DFT results

As measured, CdAl2O4 (cubic) has a formation enthalpy of -1916.9 kJ/mol (298 K). According to SevenNet-l3i5 (machine-learned potential), CdAl2O4 (Cmcm) has an E_f of -2.34 eV/atom.

According to LAK, monoclinic ordered Mg₀.₂₅Zn₀.₇₅O (Cc, no. 9) (remark: doubtful: it includes the strain energy of another functional's geometry) has an E_f of -2.09 eV/atom.

According to DFT (PBEsol), orthorhombic MnO₄Se (Cmcm, no. 63) (FM ordering) has an E_f of -0.97 eV/atom.

According to DFT (PBEsol), rhombohedral C₃Si₂Ta₃W₂ (R3m, no. 160) has an E_f of -0.29 eV/atom.

According to DFT (PBEsol), Cs2TaPAs (Immm) (remark: doubtful: it relaxed to a cell whose proportions differ from the given one's by over 8%) has an E_f of 0.00 eV/atom.

According to PW91, trigonal ordered Ge₀.₅Sn₀.₅TaC (P3m1, no. 156) (remark: doubtful: it includes the strain energy of another functional's geometry) has an E_f of 0.37 eV/atom.

According to DFT (PBE), a 2D slab of ordered Sc₂Se₀.₅S₂.₅ has an E_f of -1.73 eV/atom.

At the PET-MAD-S 1.6 (machine-learned potential) level, trigonal Nb₂S₈SnZr (P3m1, no. 156) (remark: doubtful: it includes the strain energy of another functional's geometry) shows an E_f of -1.14 eV/atom.

At the DFT (PBEsol) level, SnTeO4 (Cmmm) shows an E_f of -1.31 eV/atom.

According to SevenNet-0 (machine-learned potential), a 2D slab of S₂Se₂TaW has an E_f of -0.85 eV/atom.

At the DFT (PBEsol) level, PtCoSi2 (Pmc21) shows an E_f of -0.70 eV/atom.

At the PET-OMat-S+D3(BJ) (machine-learned potential) level, Hf2SSe3 (P-3m1) (P-3m1 order with 25% unlike pairs) shows an E_f of -1.43 eV/atom.

At the PET-OMAD-S (machine-learned potential) level, orthorhombic MoRu₃Si₃Zr₂ (Amm2, no. 38) shows an E_f of -0.80 eV/atom.

At the DFT (PBEsol) level, PtNi2Cu4 (R3m) (remark: doubtful: it includes the strain energy of another functional's geometry) shows an E_f of 0.03 eV/atom.

At the PET-MAD-S 1.6 (machine-learned potential) level, orthorhombic Cu₆SbSn (Pmm2, no. 25) shows an E_f of 0.06 eV/atom.

At the DFT (PBEsol) level, Ti2C (Fd-3m) (remark: doubtful: it includes the strain energy of another functional's geometry) shows an E_f of -0.72 eV/atom.